Calculated properties

the surface reaction CF3CO_ads → CF2CO_ads + F_ads on single-crystal Ir(211) was studied in harmonic transition-state theory on RPBE//rev-vdW-DF2, where its decadic logarithm of the forward rate coefficient in s⁻¹ at 200 °C equals -0.1, its decadic logarithm of the forward rate coefficient in s⁻¹ at 300 °C equals 2.3, its decadic logarithm of the forward rate coefficient in s⁻¹ at 400 °C equals 3.9 and its log10 of the reverse rate coefficient in s⁻¹ per surface site at 300 °C, for unit coverages of the reacting species equals 6.6.

a t-ZrO2 (100) slab in vacuum (P42/nmc, 8 cation layers) (indexed on a 3.6 × 3.6 × 5.2 Å cell, with 3 HF taken up on each face per 37 Å² cell) was studied in r2SCAN+rVV10 (remark: not checked against measurements; it may have no barrier to the lower form; sensitive to the arrangement of H; only metastable), where its relative change in interlayer spacing from the bulk value for cation layers 7 and 8 (layer 1 at the face with the higher vacuum level) equals -5.6 %.